Calculated properties

Within r²SCAN, V₅Ru₃ (space group No. 123) (+1.5% (001) biaxial strain) is found to have a strain normal to the (001) plane of -1.145 %.
LaYO₂Te (space group No. 107) (-1.6% (001) biaxial strain) was studied in HSE, where its strain normal to the (001) plane equals 1.058 %.
Sc₂PdSb₃ (space group No. 115) (-1.5% (001) biaxial strain) was studied in r²SCAN, where its strain normal to the (001) plane equals 1.386 %.
VNi₂Al (space group No. 123) (+1% (001) biaxial strain) was studied in r²SCAN, where its strain normal to the (001) plane equals -1.439 %.
Within r²SCAN, La₄Ni₆Au₂SiGe₇ (space group No. 121) (+2% (001) biaxial strain) is found to have a strain normal to the (001) plane of -1.948 %.
Bi2OS2 (space group P4/nmm) (-1.5% biaxial strain in the (001) plane) was studied in HSE06+D3, where its strain normal to the (001) plane equals 1.281 %.
ZnGaAlS4 (space group I-4) (+1.2% biaxial strain in the (001) plane) was studied in r²SCAN, where its strain normal to the (001) plane equals -1.188 %.
Mn5ZnGa4 (space group P4/mmm) (+2.4% biaxial strain in the (001) plane) was studied in GGA-PBEsol, where its strain normal to the (001) plane equals -3.203 %.
BaCuGa₃ (space group No. 107) (+1.6% (001) biaxial strain) was studied in r²SCAN, where its strain normal to the (001) plane equals -1.643 %.
Within r²SCAN, In2AlSe4 (space group I-4) (-0.75% biaxial strain in the (001) plane) is found to have a strain normal to the (001) plane of 1.155 %.
Zr5NiZn4 (space group P4/mmm) (+0.8% biaxial strain in the (001) plane) was studied in r²SCAN, where its strain normal to the (001) plane equals -1.032 %.
Within r²SCAN, tetragonal Cr₂B (+2% (001) biaxial strain) is found to have a strain normal to the (001) plane of -1.515 %.
Hf₃ZrO₈ (space group No. 121) (-1% (001) biaxial strain) was studied in r²SCAN, where its strain normal to the (001) plane equals 0.476 %.
La₃Ni₂S₆ (space group No. 139) (+1.2% (001) biaxial strain) was studied in r²SCAN, where its strain normal to the (001) plane equals -0.714 %.
Within HSE, Al3B2Sb5 (space group I-4m2) (-3% biaxial strain in the (001) plane) is found to have a strain normal to the (001) plane of 2.260 %.
Within HSE, LiCd₂InSe₄ (space group No. 121) (-1.5% (001) biaxial strain) is found to have a strain normal to the (001) plane of 1.885 %.
HfCuIr₂Co₂Al₂ (space group No. 115) (-1.5% (001) biaxial strain) was studied in r²SCAN, where its strain normal to the (001) plane equals 1.899 %.
Within GGA-PBEsol, CoSn₄ (space group No. 125) (+0.5% (001) biaxial strain) is found to have a strain normal to the (001) plane of -0.186 %.
Pb₄GeS₅ (space group No. 79) (-0.8% (001) biaxial strain) was studied in r²SCAN, where its strain normal to the (001) plane equals 0.253 %.
Within r²SCAN, Ti₂Cu₃ (space group No. 129) (+2.4% (001) biaxial strain) is found to have a strain normal to the (001) plane of -2.067 %.
Nb₂MnFeIr₂Al₂ (space group No. 115) (+0.75% (001) biaxial strain) was studied in GGA-PBEsol, where its strain normal to the (001) plane equals -0.783 %.
Within HSE, SrMoS₄ (space group No. 141) (+1.5% (001) biaxial strain) is found to have a strain normal to the (001) plane of -0.593 %.
Ru₂Cu₇Al₃ (space group No. 119) (+2% (001) biaxial strain) was studied in r²SCAN, where its strain normal to the (001) plane equals -3.403 %.
TaRuCo2 (space group I4/mmm) (+1.6% biaxial strain in the (001) plane) was studied in r²SCAN, where its strain normal to the (001) plane equals -1.442 %.